{"formula": "C12H6N4", "sg": "C2/c", "xc": "r2SCAN+rVV10", "formation energy [eV/atom]": 0.22}
{"formula": "barium zinc tin oxide BaZn3Sn4O12", "sg": "Im-3", "xc": "r2SCAN", "formation energy [eV/atom]": -1.87}